DFT results

With HSE06 (partly with r2SCAN force constants) + T-matrix and Boltzmann transport, we obtain for Pb on the Zn site in ZnInGaO4 in R3m, no. 160 (ordered model, charge +2, no free-carrier scattering, 1e20 defects/cm³, averaged over directions) (remark: the same calculation in r2SCAN missed its lab check on dopants that give free carriers; the defect's scattering is probably a little low; the real, disordered material conducts heat much less well; probably a little high, from the phonon mesh) a decrease in the lattice contribution to the thermal conductivity at room temperature of 31 % and a defect contribution to the thermal resistivity at room temperature of 18 m K/kW.
With r2SCAN + T-matrix and Boltzmann transport, we obtain for Y on Si's site in 3C-SiC in F-43m (charge +1, 2 unpaired electrons, no free-carrier scattering, 1e20 defects/cm³) (remark: this method missed its lab check on dopants that give free carriers; the defect's scattering is probably a little low; leaves out scattering by the defect's spin or reorientation; may not be converged in the phonon mesh) a decrease in the lattice contribution to the thermal conductivity at room temperature of 66 % and a defect contribution to the thermal resistivity at room temperature of 3.9 m K/kW.